Computed values

| compound | symmetry | system | functional | result |
|---|---|---|---|---|
| C<sub>2</sub>ErW | Pnma | - | r2SCAN, from the Fermi surface | average plasma frequency ω<sub>p</sub> 3.32 eV |
| CaHo<sub>2</sub>Zn<sub>3</sub> | P4/mmm | (103) slab | r2SCAN meta-GGA | specific surface energy 1.07 J/m^2 |
| delafossite CuGaO<sub>2</sub> | R-3m | temperature: 300 | Boltzmann equation in PBEsol | average phonon thermal conductivity at 300 K from Boltzmann transport with the PBEsol functional 26.52 W/m-K; PBEsol Boltzmann-transport lattice thermal conductivity κ<sub>l</sub> along the lowest-κ direction at 300 K 20.49 W/m-K; PBEsol-BTE phonon thermal conductivity anisotropy factor (maximum/minimum) at T = 300 K 1.88; mean relative phonon linewidth at 300 K (BTE, PBEsol) 1.90 %; relative contribution of phonon coherences to the lattice thermal conductivity at 300 K (BTE, PBEsol) 1.00 % |
| Zn2TeS | Cm | - | r2SCAN+rVV10 | crystal density 5.15 g/cm^3; ΔE vs. competing phases 48 meV/atom; E<sub>coh</sub> 2.94 eV atom⁻¹ |